Task: estimate the r2SCAN+SOC result for La2Mg2Ni15 (R-3m).
Answer: magnetocrystalline anisotropy coefficient 0.38 MJ/m³, magnetic anisotropy energy (MAE) 0.040 meV per magnetic atom, magnetocrystalline anisotropy field μ₀H_A 3.9 T, magnetic hardness parameter κ 2.85, upper limit of the energy product 12 kJ/m³ and spin-only saturation magnetization μ₀M_s 0.24 T

Task: estimate the r2SCAN result for Na4Tl3AgO8 (C2/m).
Answer: shortest Ag–O bond length 2.04 Å, shortest Tl–O bond length 2.20 Å and shortest Na–O bond length 2.25 Å

Task: estimate the r2SCAN+rVV10 result for AgHgSI (Pmma).
Answer: splitting of the top two valence bands 0.00 eV

Q: What does r2SCAN give for Ti3Nb2 (I4/mmm)?
A: The E_f is 0.08 eV per atom.

Task: estimate the r2SCAN result for Sc8CTe3S3 (R-3m).
Answer: unscreened free-electron (Drude) plasma energy 2.35 eV, lowest principal unscreened plasma frequency 1.44 eV, lowest plasmon frequency 17.18 eV, total solar absorptance of an opaque surface 56 %, visible transmittance T_vis at a film thickness of 10 nm 49 % and spectral width of the hyperbolic regime 0.00 eV

Q: What does r2SCAN give for Ti2NbBi (P4/mmm)?
A: The number of 3d electrons per titanium atom in filled states is 2.9, the occupied Ti 3d band center relative to the Fermi level is -1.41 eV, the number of 4d electrons per niobium atom in filled states is 4.5, the occupied Nb 4d band center relative to the Fermi level is -1.54 eV, the number of 6s electrons per bismuth atom in filled states is 1.6 and the occupied Bi 6s band center relative to the Fermi level is -11.95 eV.

Task: estimate the r2SCAN result for YCoGa3 (Pm-3m).
Answer: DOS at the Fermi level 0.34 per eV per atom

Q: What does r2SCAN give for Y4CuAl3 (P4/mmm)?
A: The principal EFG component V_zz at the Cu site is -0.35 ×10²¹ V/m², the η of the EFG at Cu is 0.00, the abs(C_Q) for Cu is 1.86 MHz and the highest NQR transition frequency for Cu is 0.929 MHz.

Task: estimate the r2SCAN result for PdCuAuIn (F-43m).
Answer: interband part of Im ε(ω) at a photon energy of 0.5 eV 19, interband part of Im ε(ω) at a photon energy of 0.75 eV 4.7, interband part of Im ε(ω) at a photon energy of 1 eV 2.0, interband part of Im ε(ω) at a photon energy of 1.25 eV 1.1, interband part of Im ε(ω) at a photon energy of 1.5 eV 0.77 and interband part of Im ε(ω) at a photon energy of 2 eV 4.1

Task: estimate the r2SCAN+rVV10 result for recoil-free γ-ray resonance absorption by antimony-121 in Rb2CeSb2O6 (C2/m).
Answer: Sb isomer shift δ (vs. InSb) -0.34 mm/s, eQV_zz(Sb) 14.22 mm/s, principal EFG component V_zz at the Sb site -32.4 ×10²¹ V/m² and η of the EFG at Sb 0.01

Q: What does r2SCAN give for Mg2CoRhAs2 (Ibam)?
A: The mean atomic volume is 16.2 Å³/atom.

Task: estimate the r2SCAN result for Zn5Ga12Al2 (C2/m).
Answer: principal EFG component V_zz at the Al site 1.08 ×10²¹ V/m², η of the EFG at Al 0.28, abs(C_Q) for Al 3.82 MHz and highest NQR transition frequency for Al 1.13 MHz

Q: What does r2SCAN give for Mg2Pd4InSn (R-3m)?
A: The theoretical band gap E_g is 0.00 eV.

Task: estimate the r2SCAN result for Ti3FeAl3Ge2 (P-62m).
Answer: number of 4s electrons per germanium atom in filled states 1.3, occupied Ge 4s band center relative to the Fermi level -9.85 eV, number of 4p electrons per germanium atom in filled states 3.2 and occupied Ge 4p band center relative to the Fermi level -3.89 eV

Task: estimate the r2SCAN result for Y5S6 (C2/m).
Answer: visible transmittance T_vis at a film thickness of 10 nm 89 %, spectral width of the hyperbolic regime 0.00 eV and interband ε_2 averaged over 800–2500 nm 7.4

Q: What does r2SCAN give for BaZnGa6 (P4/mmm)?
A: The resistivity–mean free path product along the worst axis is 31.6 ×10⁻¹⁶ Ω m².

Task: estimate the r2SCAN result for BaAg2InGa (Imm2).
Answer: shortest Ag–Ga bond length 2.65 Å, shortest In–Ga bond length 2.76 Å and shortest Ba–Ag bond length 3.54 Å

Task: estimate the r2SCAN result for Ti2RhPtAl2 (P-6m2).
Answer: E_f -0.90 eV per atom

Q: What does r2SCAN give for Mn2WGa (Fm-3m)?
A: The number of 4p electrons per gallium atom in filled states is 2.8 and the occupied Ga 4p band center relative to the Fermi level is -3.80 eV.

Task: estimate the r2SCAN result for LaScZn2 (P4/mmm).
Answer: mean atomic volume 22.1 Å³/atom

Task: estimate the r2SCAN result for Sc4CBi2N (P-3m1).
Answer: principal EFG component V_zz at the C site 0.58 ×10²¹ V/m², η of the EFG at C 0.00, principal EFG component V_zz at the Bi site -72.6 ×10²¹ V/m², η of the EFG at Bi 0.00, abs(C_Q) for Bi 741 MHz and highest NQR transition frequency for Bi 124 MHz

Task: estimate the r2SCAN result for ErCr6Ge6 (Amm2).
Answer: number of 5d electrons per erbium atom in filled states 2.3, occupied Er 5d band center relative to the Fermi level -3.29 eV, number of 3d electrons per chromium atom in filled states 5.1, occupied Cr 3d band center relative to the Fermi level -2.38 eV, number of 4s electrons per germanium atom in filled states 1.4 and occupied Ge 4s band center relative to the Fermi level -9.08 eV

Q: What does r2SCAN give for PrAuAl (Pnma)?
A: The shear modulus μ is 34.8 GPa, the Young's modulus is 91.9 GPa, the Poisson's ratio is 0.32, the density ρ is 8.94 g/cm³, the B is 84.1 GPa and the universal anisotropy factor A_U is 0.76.

Q: What does r2SCAN give for Bi24O33(AsO4)2 (P222)?
A: The theoretical energy gap including spin-orbit interaction is 1.81 eV.

Q: What does r2SCAN shifted to the HSE06 gap give for HoBi(AsO4)2 (I-4m2) (remark: 4f levels left out)?
A: The optical absorption edge at 1 μm⁻¹ (direct transitions only) is 4.72 eV, the theoretical onset energy in excess of the band gap E_g is 0.00 eV, the optical absorption edge at 10 μm⁻¹ (direct transitions only) is 5.10 eV, the α_direct at λ = 589 nm is 0.00 per μm and the theoretical maximum power conversion efficiency of a 0.5 μm thick solar cell from direct absorption is 0.0 %.

Task: estimate the r2SCAN+U+rVV10 result for MgV2I6 (C2/m).
Answer: energy above the convex hull 0.0 meV per atom, density ρ 4.92 g/cm³ and energy of formation including the spin-orbit interaction -0.905 eV per atom

Task: estimate the r2SCAN+U result for CsFePO4·6H2O (Imm2).
Answer: mean net atomic charge of Cs from Bader analysis 0.92 e, mean net atomic charge of Fe from Bader analysis 1.57 e, mean net atomic charge of H from Bader analysis 0.65 e, mean net atomic charge of P from Bader analysis 3.86 e and mean net atomic charge of O from Bader analysis -1.41 e

Task: estimate the r2SCAN+U result for CoAl2F9 (C2/m).
Answer: density ρ 3.18 g/cm³

Task: estimate the r2SCAN result for La3ZnSn3 (C2/m).
Answer: μ_0M_s 0.029 T and spin polarization at E_F -5 %

Task: estimate the r2SCAN result for Ce4Pd10In21 (C2/m).
Answer: DOS at the Fermi level 0.34 per eV per atom

Task: estimate the r2SCAN+U result for CaLaCoO4 (I4mm).
Answer: m_e* 0.60 m_0

Task: estimate the r2SCAN result for Fe2Se3S (Pm).
Answer: elastic stiffness C46 -0.9 GPa